Calculations on V₂Ti₄ZrN₇ (R3m) (biaxially strained by +1% in the (0001) plane) with PBE yield a strain normal to the (0001) plane of -0.769 %.